Calculations on LiScIrSb(110) [#216] (slab thickness = 9.0 Å) with vdW-DF-C09 yield a work function φ of 2.22 eV.